DFT results

S substituted for Mo at the (211) twin boundary of C11b-type MoSi₂ (solute at its minimum-energy site, area per solute 0.85 nm²) was studied in r²SCAN, where its minimum S-Si distance from the solute equals 2.21 Å, its minimum S-Mo distance from the solute equals 2.49 Å, its Bader charge of the sulfur solute equals -1.30 e and its V_Vor(S solute) equals 15.9 Å^3.